First-principles data

[r2SCAN meta-GGA] TmPtP (P-6m2, No. 187): unscreened intraband plasma energy = 4.47 eV, smallest principal value of unscreened ħω_p = 4.40 eV, lowest plasmon energy ħω_pl = 16.56 eV, solar absorptance αs (opaque) = 53 %, luminous transmittance of a 10 nm thick film = 35 %, width of the hyperbolic frequency range = 0.00 eV
[r2SCAN meta-GGA] NdAuSn (P63/mmc, No. 194): wavelength of the reflectance dip = 440 nm, reflectance at the dip = 37 %